{"compound": "monoclinic HfO2", "space_group": "No. 14", "system": "copper–scandium defect pair (Cu_i–Sc_Hf), net spin 0 μB at charge +2 and 1 μB at charge +1", "method": "DFT (r2SCAN)", "remark": "the host also self-traps holes; such energies were too low in their lab check", "vertical optical ionization energy, hole to the valence band, initial charge state +2 [eV]": 1.54}
{"compound": "HfZrO4", "space_group": "No. 7", "system": "sulfur at the oxygen position (S_O), on the O site with 2 Hf + 1 Zr neighbours at a mean 2.11 Å, net spin 0 μB at charge +2 and 1 μB at charge +1, in a metastable form at charge +1", "method": "HISS", "remark": "a lower electronic state was found; one charge is never the lowest (negative U); the host also self-traps holes; such values missed their lab check", "vertical optical ionization energy, hole to the valence band, initial charge state +2 [eV]": 6.05}
{"compound": "bixbyite In2O3", "space_group": "No. 206", "system": "hydrogen–zinc defect pair (H_i–Zn_In), on the In site with 6 O neighbours at a mean 2.19 Å, net spin 1 μB at charge +1 and 0 μB at charge 0, in a metastable form at charge +1", "method": "HISS", "remark": "the host also self-traps holes; such values missed their lab check", "vertical optical ionization energy, hole to the valence band, initial charge state +1 [eV]": 2.30}